Computed values

formula	space group	system	functional	remark	result
hydroxylated (001) surface of anatase TiO2 with 4.7 terminal OH groups per nm²	-	surface O atom (bonded to Ti, and to Ti of the adsorbate; level with the adsorbate-free surface's top heavy atom; one of 2 alike) beside the adsorbed product of the step O-H* + O-TiCl3* → (O)2TiCl2* + HCl (earlier: TiCl4 binds at O-H and loses Cl as HCl), coverage 0.78 per nm²	r²SCAN on r²SCAN+rVV10 geometries	the real surface's full reconstruction is left out; the product may have lower forms	Q_Bader of O (ground state) -1.07 e; QTAIM charge of O in the presence of the core hole, including the hole's charge -0.68 e; range (max − min) of O 1s shifts over like atoms in the initial-state approximation 0.07 eV
alpha-quartz SiO2	P3221	C on Si's site, charge 0, C2 symmetry	HSE06 at r²SCAN's lattice	-	mean separation of the defect's carbon atom from 4 neighbouring oxygen atoms 1.382 Å